SiO₂(101) (α-cristobalite, 4.9 single silanols/nm²), band of the O-H stretch of weakly hydrogen-bonded OH bonded to Si (one mode per cell) at the reacting site after the step O-H* + Hf(MeCp)2Me(OMe) → O-Hf(MeCp)Me(OMe)* + MeCpH, 1.6 nm² cell
functional: rev-vdW-DF2
remark: such values missed their lab check in r2SCAN+rVV10; the product may have lower forms
harmonic frequency ω: 3591 1/cm

uncovered (0001) face of ruthenium, band of the rock of CH3 bonded to C (4 modes per cell) at the reacting site after the step ZnEt* → Zn* + Et* (earlier: ZnEt2 dissociates at its bond to Et), 1.0 nm² cell
functional: DFT (PBEsol)
remark: such values missed their lab check in r2SCAN+rVV10; the product may have lower forms
intensity-weighted band centre (harmonic): 969 1/cm